Calculated properties

## CsZnScSe3 in Cmcm
r2SCAN+rVV10 results
CBM effective mass: 1.00 m₀

## NaSeF5 in Pnma
HSE06 results
computed bandgap: 6.97 eV

## YZrB4 in #71
r2SCAN results
volume-normalized absorption cross section of a small nanosphere in water (400–700 nm): 13 μm²/μm³
volume-normalized absorption cross section of a small nanosphere in water (700–1350 nm): 10 μm²/μm³

## Y3Fe8Ni in #166
r2SCAN results
bulk modulus K: 110 GPa

## CH2HgN5 in #14
r2SCAN+rVV10 results
bulk modulus K: 30 GPa

## DyMn6Sn6 in #191
r2SCAN results
atomic volume: 19.3 Å³/atom

## CaPd5Sn3 in Cmcm
r2SCAN results
unscreened Drude plasma energy: 3.37 eV
minimum unscreened ħω_p over polarizations: 3.00 eV
Q_LSP (−ε′/ε″) at 633 nm: 0.49
solar absorptance of an opaque sample: 37 %
luminous transmittance T_lum for a 10 nm thin film: 31 %
hyperbolic spectral bandwidth Δ(ħω): 0.00 eV

## LiCeClF4 in #12
r2SCAN results
number of electrons in occupied 2p states per F atom: 5.5
fluorine 2p band centre (filled states only, valence band top at zero): -3.08 eV

## Sr3ZnIn3 in #12
r2SCAN results
atomic volume: 32.1 Å³/atom

## RbAcSnS4 in #11
r2SCAN+rVV10 results
shortest Sn–S bond length: 2.36 Å
shortest Ac–S bond length: 3.02 Å
shortest Rb–S bond length: 3.32 Å

## La2Pt4Sn3Ge in #115
r2SCAN results
electronic density of states N(EF) with SO coupling: 0.51 per eV per atom

## La2Pd3InSn4 in #115
r2SCAN results
unscreened Drude plasma energy: 4.09 eV
minimum unscreened ħω_p over polarizations: 2.71 eV
position of the lowest plasmon resonance: 12.64 eV
solar absorptance of an opaque sample: 45 %
luminous transmittance T_lum for a 10 nm thin film: 26 %
hyperbolic spectral bandwidth Δ(ħω): 0.00 eV

## La2SnI2 in #164
r2SCAN+rVV10 shifted to the HSE06 gap results
long-wavelength refractive index: 3.56
high-frequency dielectric constant: 12.7
real part of the complex refractive index at 589 nm: 2.35
optical anisotropy Δn in the long-wavelength limit: 0.906
birefringence value (Δn) at λ = 589 nm: 1.188
direct absorption edge (α = 1 μm⁻¹): 0.66 eV

## Sr2ZnAsP in Cmc21
r2SCAN+rVV10 results
energy above the hull (EAH): 9 meV per atom
cohesion energy: 3.57 eV atom⁻¹
calculated density: 4.46 g/cm3

## In2SiF8 in #12
r2SCAN + SOC results
r2SCAN+SOC band gap: 2.50 eV

## CaYPdGa in #38
r2SCAN results
plasma frequency: 3.56 eV
vF,rms: 3.47 ×10⁵ m/s
product of electrical resistivity ρ and carrier mean free path λ: 14.8 ×10⁻¹⁶ Ω m²
minimum plasma frequency: 3.17 eV
highest plasma frequency ωp in any direction: 3.80 eV
ρλ product along the best axis: 13.0 ×10⁻¹⁶ Ω m²

## Ni3PtSi4 in #11
r2SCAN results
CIELAB lightness L*: 75
CIELAB a*: -1
color parameter b*: 2
metric chroma C*ab: 3

## Ag3Zn3Ga2 in C2/m
r2SCAN results
shear modulus: 20.1 GPa
Young's modulus: 55.7 GPa
Poisson's ratio: 0.39
calculated density: 8.47 g/cm3
bulk modulus: 76.3 GPa
universal anisotropy factor AU: 5.9

## BiScS2 in C2/c
r2SCAN+rVV10 results
real part ε1 of the complex permittivity for 633 nm light: 11
imaginary permittivity ε″ at 633 nm: 7.4

## CsRbPdI4 in Pmmm
r2SCAN+rVV10 results
conduction-band effective mass along b: 0.45 m₀
electron effective mass along the c axis: 0.56 m₀
electron effective mass along the a axis: 7.4 m₀

## MgPd2Cu in #225
r2SCAN results
density of states at the Fermi energy: 0.17 per eV per atom

## Y2Pt3Al in #194
r2SCAN results
density of states at the Fermi energy: 0.45 per eV per atom

## Ca2Zn5Sn in #63
r2SCAN results
Ca 3d PDOS at EF (states/eV/Ca atom): 0.61
Zn 3d PDOS at EF (states/eV/Zn atom): 0.008
Sn 5s PDOS at EF (states/eV/Sn atom): 0.020
Sn 5p PDOS at EF (states/eV/Sn atom): 0.68

## La4PdPTe2 in #10
r2SCAN+rVV10 results
average atomic basin volume of lanthanum from Bader analysis: 23.8 Å^3
average atomic basin volume of palladium from Bader analysis: 34.1 Å^3
average atomic basin volume of phosphorus from Bader analysis: 33.1 Å^3
average atomic basin volume of tellurium from Bader analysis: 41.7 Å^3